## ScSb3Se3Te3 (R3m)
SevenNet-0+D3(BJ) (machine-learned potential) results
arithmetic mean of the Voigt and Reuss shear moduli: 11.24 GPa
polycrystalline Young's modulus (Hill): 30.91 GPa
elastic stiffness constant C$_{11}$: 59.80 GPa
elastic stiffness constant C$_{12}$: 31.25 GPa
elastic stiffness constant C$_{13}$: 31.61 GPa
elastic stiffness constant C$_{33}$: 62.59 GPa

## In$_{4}$P$_{2}$AsSb (No. 8)
MACE-MPA-0 (machine-learned potential) results
arithmetic mean of the Voigt and Reuss shear moduli: 21.08 GPa
polycrystalline Young's modulus (Hill): 55.93 GPa

## Cd$_{2}$Rh (No. 123)
MACE-MPA-0 (machine-learned potential) results
arithmetic mean of the Voigt and Reuss shear moduli: 34.36 GPa
polycrystalline Young's modulus (Hill): 88.49 GPa
elastic stiffness constant C$_{11}$: 128.6 GPa
elastic stiffness constant C$_{12}$: 12.28 GPa
elastic stiffness constant C$_{13}$: 55.58 GPa
elastic stiffness constant C$_{33}$: 134.4 GPa

## AlCuTi$_{2}$ (No. 123)
PET-OMat-S (machine-learned potential) results
arithmetic mean of the Voigt and Reuss shear moduli: 37.60 GPa
polycrystalline Young's modulus (Hill): 101.8 GPa
elastic stiffness constant C$_{11}$: 161.5 GPa
elastic stiffness constant C$_{12}$: 82.34 GPa
elastic stiffness constant C$_{13}$: 99.38 GPa
elastic stiffness constant C$_{33}$: 163.7 GPa

## AlWTiC (No. 187), ordered, space group P-6m2, 0% unlike pairs
PET-MAD-S 1.6 (machine-learned potential) results
arithmetic mean of the Voigt and Reuss shear moduli: 112.4 GPa
polycrystalline Young's modulus (Hill): 272.8 GPa
highest Γ-point phonon frequency of the simulation cell: 633.6 cm^-1
energy relative to the P-3m1 ordering: 6.007 meV atom⁻¹
ν$_{H}$: 0.213
longitudinal wave velocity of the polycrystalline aggregate: 6.105 km s⁻¹

## Ga$_{2}$InN$_{2}$As (No. 156)
MACE-MPA-0 (machine-learned potential) results
arithmetic mean of the Voigt and Reuss shear moduli: 37.72 GPa
polycrystalline Young's modulus (Hill): 99.01 GPa
elastic stiffness constant C$_{11}$: 139.9 GPa
elastic stiffness constant C$_{12}$: 60.24 GPa
elastic stiffness constant C$_{13}$: 58.22 GPa
elastic stiffness constant C$_{33}$: 160.5 GPa

## ThRh3 (Pm-3m)
SevenNet-0 (machine-learned potential) results
arithmetic mean of the Voigt and Reuss shear moduli: 39.50 GPa
polycrystalline Young's modulus (Hill): 109.9 GPa
elastic stiffness constant C$_{11}$: 227.8 GPa
elastic stiffness constant C$_{12}$: 137.1 GPa
elastic stiffness constant C$_{44}$: 36.02 GPa
ν$_{H}$: 0.391

## GaInSe$_{3}$ (No. 155)
MACE-MPA-0 (machine-learned potential) results
arithmetic mean of the Voigt and Reuss shear moduli: 6.65 GPa
polycrystalline Young's modulus (Hill): 19.22 GPa
elastic stiffness constant C$_{11}$: 84.52 GPa
elastic stiffness constant C$_{12}$: 67.04 GPa
elastic stiffness constant C$_{13}$: 36.45 GPa
elastic stiffness constant C$_{33}$: 83.96 GPa